Simulation summary

Task: estimate the r²SCAN+rVV10 result for the band of the bend of CH bonded to two C and Pt (mixed with the C-C stretch of CH bonded to two C and Pt; the highest in wavenumber of 6 such; one mode per cell) at the reacting site after the step Pt(MeCp)Me3 → C9H15Pt* + H* (Pt(MeCp)Me3 dissociates at a C-H bond of the ring's methyl) on O/Ir(111) at θ = 1/4 ML, fcc hollow sites, (2×2) (1.0 nm² cell) (remark: not checked against measurements; the product may have lower forms).
Answer: IR intensity per cell from the dynamic dipole normal to the surface 0.1 km/mol

Task: estimate the r²SCAN+rVV10 with PBEsol's Born charges and ε∞ result for anatase-phase TiO₂ with 1 B substituted for Ti and 1 H inserted interstitially in a cell of 16 formula units (lowest arrangement found, stress-free, space group P1, the ideal anatase cell's axes a ≤ b, single domain at 0 K and fixed strain) (remark: this method missed its lab check).
Answer: mean static relative permittivity 43.1, static dielectric constant ε_0 in the a direction 53.3, total (electronic + ionic) dielectric constant along b 51.0 and static permittivity parallel to the c axis 25.0

Q: What does DD-PBE0 on HSE06 geometries give for a pair made of vanadium in an interstitial position and gold at a substitutional site in Si (charge +1, spin 1/2, about C2v symmetry, nucleus: Si with 4 Si at 2.34 to 2.36 Å, 4.81 Å from the atom with the most spin, mean of 2 alike) (remark: the ground state is unsure; may be spin-contaminated)?
A: The local spin population from Voronoi analysis is 0.016 electrons.

Task: estimate the r2SCAN meta-GGA result for the bound S–vacancy pair, with the vacancy on the Ti site, in orthorhombic TiSi in No. 62 (S next to 1 Si and 4 Ti, host Si displaced off the lattice sites).
Answer: shortest S-Si interatomic distance 2.20 Å, shortest S-Ti interatomic distance 2.51 Å, distance from S to the nearest ideal Si lattice site (vacant) 1.21 Å and S displacement from the center of the nearest Ti vacancy 1.4 Å

Q: What does HSE06 on r²SCAN geometries give for an O atom (bonded to 2 Ga and 1 Zn; 3.28 Å from the defect) at an O vacancy (charge 0; the missing O was bonded to 2 In and 1 Ga; nearest metals Ga at 1.5 Å, In at 1.7 Å, In at 2.5 Å, Ga at 2.8 Å and Zn at 3.1 Å) in amorphous In-Ga-Zn oxide (In:Ga:Zn = 2:3:1) (remark: such values missed their lab check; a learned potential made the glass)?
A: The C_Q(¹⁷O) is 5.86 MHz.

Task: estimate the r2SCAN meta-GGA result for a Ga atom (bonded to 5 O at 1.90 to 2.01 Å) in amorphous gallium-zinc oxide (5:1 Ga:Zn) (defect-free, quenched sample 8) (remark: such values missed their lab check; a learned potential made the glass).
Answer: ⁷¹Ga quadrupolar coupling constant C_Q 6.8 MHz and asymmetry η_Q of the quadrupole coupling tensor 0.17

Q: What does DFT (PBEsol) give for the band of the O-H stretch of OH bonded to Hf (the 3rd highest in wavenumber of 3 such; one mode per cell) at the reacting site before the step Hf-O-H* + AlMe3 → Hf-O-AlMe2* + CH4 (earlier: HfCl4 binds at O-H and loses Cl as HCl, then H2O replaces the grafted group's Cl with OH, releasing HCl (three times)) on α-cristobalite SiO₂(101) surface with 4.9 single silanol groups per nm² (1.6 nm² cell) (remark: such values missed their lab check in r2SCAN+rVV10)?
A: The harmonic vibrational frequency is 3709 cm⁻¹.

Q: What does r²SCAN+rVV10 on rescaled PBEsol geometries give for the solute Ge on the (110) surface of Mo in Im-3m (unreconstructed, with the step along [1-11], on the vicinal (5 4 -1) surface with terraces 11.5 Å wide, one Ge per 8.1 Å of step, relative to Ge in place of a top-layer Mo atom in the terrace's middle) (remark: not checked against measurements)?
A: The site energy of the solute embedded in the step edge in place of one molybdenum atom is -0.36 eV, the site energy for substitution of a top-layer Mo atom at the foot of the step is 1.07 eV, the relative energy of the step-bound adatom configuration (additional Mo atom taken at the bulk energy per atom) is -0.07 eV and the site energy as a terrace adatom (extra Mo atom referenced to the bulk) is 0.66 eV.